First-principles data

The etch step *AlBr + *Br → AlBr2(g) (the Al is an adatom, and takes Br from the terrace) on Al(111) with a terrace Br coverage of 0.9 nm⁻² (1.10 nm² slab cell) was studied in r2SCAN+rVV10 (remark: the saddle may be that of another motion), where its aluminum-bromine distance in the transition-state geometry, for the bond that forms equals 3.78 Å and its lower bound on ν‡, the imaginary frequency at the saddle point equals 38 cm⁻¹.